two-dimensional GeS monolayer with the SnS-type lattice, at -2% strain along the zigzag axis with the other axis held, in a form with the cell's two metals shifted opposite ways, on the polar form's lattice / r2SCAN meta-GGA (remark: not checked against measurements) / ΔE vs. the polar structure 263.10 meV per 4-atom cell